Computed values

- orthorhombic AlAsGaP (Pmm2, no. 25), ε_biax = -3% in the (001) plane, all other strains zero: HSE06 theoretical minimum direct band gap 2.147 eV
- Pb8SSe7 (P-6m2): r²SCAN hole conductivity effective mass (directional harmonic mean) 0.266 mₑ
- monoclinic AlBPSb (Pm, no. 6), -2% equibiaxial strain in (001): PBEsol R(589 nm) 36.73 %, RI at 589 nm 3.896, 589 nm extinction coefficient 0.813, RI at 193 nm 1.240, 193 nm extinction coefficient 2.761
- orthorhombic CuNi2Sn (Amm2, no. 38): SOGGA (remark: doubtful: it includes the strain energy of another functional's geometry) formation energy -0.2 eV per atom